* YNbPd in I4mm, tetragonal: DFT-PBEsol elastic constant C13 78.63 GPa, elastic constant C33 118.9 GPa, elastic constant C44 49.12 GPa, Poisson's ratio (Hill average) 0.322, longitudinal speed of sound in a polycrystal 4.154 km/s, transverse speed of sound in a polycrystal 2.127 km/s
* Mg$_3$STe$_2$ in P3m1, trigonal: DFT-PBEsol formation energy -0.96 eV/atom
* (11-20) Al$_2$CS surface in R3m, rhombohedral, slab thickness = 6.9 Å: DFT-r2SCAN electron affinity 3.48 eV
* (11-20) CuPt-ordered GaAlAs$_2$ surface, slab thickness = 12.1 Å: DFT-PBEsol electron affinity 4.29 eV
* TiNbO4 in F222: DFT-r2SCAN (remark: doubtful) density of states within about 0.4 eV of the Fermi level 0.409 states/eV per atom, spin polarisation near the Fermi level 63.71 %
* Tl$_2$SbBi in P4/mmm, tetragonal, S on the Bi site, 1 of 8 replaced: PET-OMat-S (machine-learned potential) substitution energy 0.24 eV
* (10-10) wurtzite zinc monoselenide surface, slab thickness = 10.3 Å: DFT-PBEsol surface energy 0.37 J/m2; vs lab value: ZnSe (F-43m): surface energy 0.6 J/m² ((110) face, fracture energy, fracture experiments)
* K2TaNbO6 in P4mm, W substituting for Ta, 1 in 4: DFT-PBE lattice constant a 4.018 Å, lattice constant c 8.051 Å, mean distance from the doped site to its 6 nearest neighbours 1.961 Å, change in volume per atom -1.739 %
* (100) anti-Ruddlesden-Popper Sr$_4$Sb$_2$O surface, slab thickness = 9.9 Å: PBE+D4 ionization energy 2.71 eV
* (010) In$_2$GaAsSb$_2$ surface in Imm2, orthorhombic, slab thickness = 6.7 Å: DFT-HSE06 ionization energy 4.96 eV
* Fe6PtPd in P4/mmm, neutral Fe vacancy (site 2 of 2), 32-atom cell, from the pure elements: PET-OMat-S (machine-learned potential) formation energy 1.33 eV
* Ge$_2$NI in Pmn2$_1$, orthorhombic, freestanding sheet, thickness of 2 layers: HSE06@PBE ionization energy 5.38 eV